Simulation summary

Calculations on triclinic (Se2S2)(SO3F)2 (#2) with HSE06+D3 yield a computed least direct gap of 2.37 eV, a density of 3.06 g/cm³ and an energy above competing phases of 16 meV/atom.

With HSE06 hybrid DFT, we obtain for rhombohedral Li6Hf2Zr5TiNi8In6Pb2 (#160) a computed least direct gap of 0.89 eV, a density of 8.45 g/cm³ and an energy above competing phases of 32 meV/atom.

With HSE06 hybrid DFT, we obtain for monoclinic (NO2)B2F7 (#15) a computed least direct gap of 6.25 eV.

With HSE06 hybrid DFT, we obtain for orthorhombic Ba3GeTe5 (#62) a computed least direct gap of 1.29 eV.

Calculations on monoclinic BaSrLa4Be2O10 (#4) with HSE06 hybrid DFT yield a computed least direct gap of 5.29 eV.

Calculations on tetragonal ZnAl2SnP4 (#121) with HSE06 hybrid DFT yield a computed least direct gap of 2.28 eV and a computed band gap with spin-orbit coupling of 1.98 eV.

Calculations on trigonal SrB2O3F2 (#157) with HSE06 hybrid DFT yield a computed least direct gap of 9.28 eV.

With HSE06 hybrid DFT, we obtain for hexagonal CaMgSn3O8 (#186) a computed least direct gap of 3.84 eV, a density of 5.29 g/cm³ and an energy above competing phases of 73 meV/atom.

Calculations on La2Zr3O9 (P-1) with HSE06 hybrid DFT yield a computed least direct gap of 5.44 eV and a computed band gap with spin-orbit coupling of 5.37 eV.

With HSE06 hybrid DFT, we obtain for tetragonal LaAcAl2O6 (#123) a computed least direct gap of 5.26 eV, a computed band gap with spin-orbit coupling of 5.14 eV, a density of 7.72 g/cm³ and an energy above competing phases of 6 meV/atom.

With HSE06+D3, we obtain for ZrBr2 (P63/mmc) a computed least direct gap of 1.90 eV, a density of 5.94 g/cm³ and an energy above competing phases of -88 meV/atom. In the lab, ZrBr2 (phase not stated) shows a density of 5 g/cm³.

Calculations on rhombohedral Sr7Al6HfO18 (#148) with r2SCAN meta-GGA yield a computed least direct gap of 4.37 eV.

With HSE06 hybrid DFT, we obtain for trigonal Ga2BAsS2 (#156) a computed least direct gap of 2.81 eV.

Calculations on monoclinic Cs3In10Sb7 (#9) with HSE06 hybrid DFT yield a computed least direct gap of 0.59 eV.

With r2SCAN+U, we obtain for monoclinic LiFeF4 (#14) a computed least direct gap of 3.58 eV.

With HSE06 hybrid DFT, we obtain for orthorhombic Li6C3Cl2 (#61) a computed least direct gap of 3.19 eV, a density of 1.62 g/cm³ and an energy above competing phases of 51 meV/atom.

With HSE06 hybrid DFT, we obtain for trigonal In2PTe (#164) a computed least direct gap of 1.19 eV and a computed band gap with spin-orbit coupling of 1.13 eV.

Calculations on monoclinic Sr4Dy4AgCu2AuTe6Se6 (#6) with HSE06 hybrid DFT (remark: 4f levels left out) yield a computed least direct gap of 1.12 eV.

Calculations on trigonal Sr10(AsO4)6(O2) (#147) with HSE06 hybrid DFT yield a computed least direct gap of 4.28 eV.

Calculations on Cs2Te3 (Cmc21) with DFT (PBEsol) yield a computed least direct gap of 0.52 eV and a computed band gap with spin-orbit coupling of 0.41 eV.

Calculations on monoclinic TiSnWO6 (#14) with HSE06 hybrid DFT yield a computed least direct gap of 2.12 eV.

With r2SCANh, we obtain for monoclinic Na2InAlSn4 (#4) a computed least direct gap of 1.15 eV, a density of 4.84 g/cm³ and an energy above competing phases of 3 meV/atom.

With HSE06 hybrid DFT, we obtain for tetragonal Li3In2GaTe6 (#122) a computed least direct gap of 2.36 eV.

With HSEsol, we obtain for cubic Y2Ni2O7 (#227) a computed least direct gap of 1.93 eV, a density of 5.96 g/cm³ and an energy above competing phases of 102 meV/atom.

With HSE06 hybrid DFT, we obtain for TlGdTi2O6 (Pmc21) a computed least direct gap of 2.58 eV and a computed band gap with spin-orbit coupling of 2.15 eV.

With r2SCAN meta-GGA, we obtain for rhombohedral Hf6C3N4 (#146) a computed least direct gap of 0.74 eV.

Calculations on tetragonal AlMoReO6 (#102) with HSE06 hybrid DFT yield a computed least direct gap of 0.13 eV.

Calculations on hexagonal LaHSe (#194) with r2SCANh yield a computed least direct gap of 3.09 eV, a density of 6.13 g/cm³ and an energy above competing phases of -104 meV/atom.

Calculations on rhombohedral Al4C3 (#166) with HSE06+D3 yield a computed least direct gap of 2.90 eV, a density of 3.07 g/cm³ and an energy above competing phases of -197 meV/atom. Measurements on it find a density of 2.99 g/cm³ (specific gravity).

With HSE06 hybrid DFT, we obtain for BaKrF8 (P422) a computed least direct gap of 3.10 eV and a computed band gap with spin-orbit coupling of 2.94 eV.

Calculations on monoclinic Pb2O3 (#14) with HSE06 hybrid DFT yield a computed least direct gap of 2.27 eV, a density of 9.84 g/cm³ and an energy above competing phases of 28 meV/atom. Experimentally, it has a density of 10.05 g/cm³ (298 K).

Calculations on rhombohedral Tl4Ge8S3 (#166) with HSE06 hybrid DFT yield a computed least direct gap of 0.69 eV.